Within PBEsol on HSE06 geometries, N on O's site next to N on O's site in β-Ga2O3 in C2/m (charge +1, spin 1/2, on the O site with 3 Ga at a mean 1.87 Å and the O site with 3 Ga at a mean 1.87 Å, about C2h symmetry, nucleus: Ga with 5 O at 1.90 to 2.08 Å and 1 N at 2.30 Å, 2.3 Å from the atom with the most spin, mean of 2 alike) (remark: this charge is never the stable one; the isotropic part lacks core polarization) is found to have an isotropic hyperfine parameter a(⁶⁹Ga) of 105 MHz and a b(⁶⁹Ga) (axial hf term, A∥ = a + 2b) of 11.0 MHz.
Within rev-vdW-DF2, Cu_Hf defect in a free-standing 1T-HfS<sub>2</sub> monolayer (remark: such values missed their lab check) is found to have a (+1/0) CTL above the VBM of -0.02 eV, a (+1/0) CTL below the CBM of 1.24 eV, an absolute (+1/0) transition level (vacuum level = 0) of -6.54 eV, a (0/-1) CTL above the VBM of 0.13 eV, a (0/-1) CTL below the CBM of 1.09 eV and an absolute (0/-1) transition level (vacuum level = 0) of -6.39 eV.
Within rev-vdW-DF2, the reaction RuCl2(CO)3* + AlH2* → RuCl(CO)3* + AlH2Cl* on Ru(0001) (remark: this method puts whole depositions too far uphill) is found to have a reaction energy for separately adsorbed reactants and products of -1.19 eV.
Within B2GP-PLYP-D3(BJ)//ωB97X-D3(BJ), the gas-phase dissociative electron attachment e⁻ + AlF3(SMe2) → AlF2(SMe2) + F⁻ (remark: not checked against measurements) is found to have a thermochemical threshold at 0 K of 3.65 eV.
Within LC-ωPBE-D3(BJ)/SMD//B3LYP-D4 with no outer waters, the aqueous equilibrium [AuBr(H2O)3]²⁺ + Br⁻ ⇌ [AuBr2(H2O)2]⁺ + H2O (remark: the same calculation in ωB97M-V/SMD missed its lab check; the method's mean absolute error on like measurements is 8.8 log units) is found to have a binding constant expressed as log10 K at 25 °C of 26.2.
gaseous HNCO (name: isocyanic acid) was studied in ωB97M-V//ωB97X-D3(BJ) (remark: not checked against measurements; the ion is at best metastable), where its VDE (anion) equals 0.90 eV.
Within GGA-PBEsol, Lu-doped wurtzite Ga<sub>0.75</sub>Sc<sub>0.25</sub>N with Lu on 4.17% of cation sites (stress-free, one quasi-random Ga34Sc12Lu2N48 cell) (remark: not checked against measurements) is found to have a piezoelectrically stiffened longitudinal sound velocity along the c axis of 6.80 km/s.
a carbon dangling bond back-bonded to three silicon atoms near the interface of SiO<sub>2</sub> on the polar basal faces of 4H-SiC (model #3) (0.8 Å into the 4H-SiC from interface 2, the C face, (000-1), of 4H-SiC against SiO2, total charge +1, reaction: C-H → bare C + H in a nearby bond) was studied in HSE (remark: one path at one site in one model; the bonds that change differ from those named; this method missed its lab check), where its barrier height for the reverse reaction equals 0.84 eV.
Within B2GP-PLYP-D3(BJ)//ωB97X-D3(BJ), dissociative electron attachment to gas-phase RhF<sub>2</sub>Cl yielding RhFCl⁻ + F (remark: not checked against measurements) is found to have a thermochemical threshold at 0 K of -0.13 eV.
Within rev-vdW-DF2//r2SCAN+rVV10, the reaction OH(surface) + HBr(g) → Br(surface) + H2O(g) on rearranged OH-terminated amorphous InGaZnO<sub>4</sub> with 1.7 OH/nm² replaced by Br (1.16 nm² cell) (remark: not checked against measurements; one patch of a glass that a learned potential made) is found to have a mean differential reaction energy over the range from zero to this coverage of -0.93 eV and a coverage-averaged reaction energy, 0.9 nm⁻² → this coverage of -0.76 eV.
Within PBE0-D3(BJ)/SMD//B3LYP-D4, the aqueous cleavage of the Si-O bond of Si(OSiH3)(OH)2-OSiH3 (a cluster model of SiO2) by water (helped by NH4⁺) (3 further explicit waters, etchant at 1 mol/L, associative path) (remark: this method missed its lab check; in ωB97M-V/SMD it lies below a neighboring minimum, so is no barrier from that side) is found to have a free energy of the Si–O bond-forming transition state TS1 relative to the isolated reactants at 25 °C of 67.8 kJ/mol and a TS3 free energy referenced to the free reactants (H transfer, 25 °C) of 78.3 kJ/mol.
the reaction SiIN(CH3)2* → SiN(CH3)2* + I* on Si-terminated tetragonal WSi2(112) was studied in optB88-vdW//rev-vdW-DF2 (remark: not checked against measurements), where its reaction energy for separately adsorbed reactants and products equals -0.15 eV.